Calculations on a freestanding [100]-oriented nanowire, 0.45 nm in diameter, of TiSi2 (Cmcm) (wire stoichiometry TiSi3, 4 atoms in the 1D unit cell) with r2SCAN (remark: partly reconstructed from the ideal cut; magnetic here, unlike the bulk, perhaps spuriously) yield an average relaxation-induced bond strain with respect to the ideal as-cut geometry of 0.1 % and a maximum internuclear distance across the wire of 3.3 angstrom. Calculations on a freestanding [100]-oriented nanowire, 0.61 nm in diameter, of RhSi (Pnma) (wire stoichiometry Rh6Si6, 12 atoms in the 1D unit cell) with r2SCAN (remark: magnetic here, unlike the bulk, perhaps spuriously) yield an average relaxation-induced bond strain with respect to the ideal as-cut geometry of -3.2 % and a maximum internuclear distance across the wire of 5.0 angstrom. With r2SCAN, we obtain for a freestanding [110]-oriented nanowire, 0.86 nm in diameter, of Nb3Al (Pm-3n) (wire stoichiometry Al6Nb18, 24 atoms in the 1D unit cell) (remark: magnetic here, unlike the bulk, perhaps spuriously) an average relaxation-induced bond strain with respect to the ideal as-cut geometry of -3.3 % and a maximum internuclear distance across the wire of 7.5 angstrom. Calculations on a freestanding [100]-oriented nanowire, 0.75 nm in diameter, of Ru2Al3 (I4/mmm) (wire stoichiometry Al6Ru4, 10 atoms in the 1D unit cell) with r2SCAN (remark: magnetic here, unlike the bulk, perhaps spuriously) yield an average relaxation-induced bond strain with respect to the ideal as-cut geometry of -1.9 % and a maximum internuclear distance across the wire of 6.4 angstrom.